Calculated properties

When KMgRbSe$_4$Zn$_2$ (Cm) is calculated with r²SCAN, the mean distance from Rb to its 14 nearest neighbours is 3.720 Å and the mean distance from K to its 14 nearest neighbours is 3.687 Å.